Computed values

With DFT-r2SCAN, we obtain for CuAu2Zn6 (Immm) an abs(C_Q) for Au of 224 MHz and a highest pure quadrupole resonance frequency of gold of 116 MHz.
Calculations on La6AuN (R-3) with DFT-r2SCAN yield an abs(C_Q) for Au of 148 MHz, a highest pure quadrupole resonance frequency of gold of 74.1 MHz, a principal EFG component V_zz at the N site of 0.20 ×10²¹ V/m², an abs(C_Q) for N of 0.097 MHz and a highest pure quadrupole resonance frequency of nitrogen of 0.073 MHz.
Calculations on double perovskite Sr2CeIrO6 with DFT-r2SCAN yield an abs(C_Q) for Ir of 491 MHz and a highest pure quadrupole resonance frequency of iridium of 246 MHz.
Calculations on cesium tetrachloroaurate (CsAuCl4) (C2/c) with r2SCAN+rVV10 yield an abs(C_Q) for Au of 36.7 MHz and a highest pure quadrupole resonance frequency of gold of 19.8 MHz.
With DFT-r2SCAN, we obtain for TiTa2Ir9 (P4/mmm) an abs(C_Q) for Ta of 53.4 MHz and a highest pure quadrupole resonance frequency of tantalum of 11.4 MHz.
With r2SCAN+rVV10, we obtain for NaAu2Sb2 (C2/m) an abs(C_Q) for Au of 331 MHz and a highest pure quadrupole resonance frequency of gold of 181 MHz.
Calculations on La4Zn2In (R-3m) with DFT-r2SCAN yield an abs(C_Q) for In of 75.2 MHz and a highest pure quadrupole resonance frequency of indium of 12.5 MHz.
With DFT-r2SCAN, we obtain for Mg3IrPd2Ga3 (P-62m) an abs(C_Q) for Ir of 339 MHz and a highest pure quadrupole resonance frequency of iridium of 169 MHz.
Calculations on SrAu2InGa (I-4m2) with DFT-r2SCAN yield an abs(C_Q) for Au of 136 MHz and a highest pure quadrupole resonance frequency of gold of 68.0 MHz.
Calculations on Mg3PdAu2 (P4/mmm) with DFT-r2SCAN yield an abs(C_Q) for Au of 9.13 MHz and a highest pure quadrupole resonance frequency of gold of 4.56 MHz.
Calculations on CaAu2Al5 (Immm) with DFT-r2SCAN yield an abs(C_Q) for Au of 76.7 MHz and a highest pure quadrupole resonance frequency of gold of 41.3 MHz.
Calculations on MnIr3 (P6_3/mmc) with DFT-r2SCAN yield an abs(C_Q) for Ir of 84.9 MHz and a highest pure quadrupole resonance frequency of iridium of 43.9 MHz.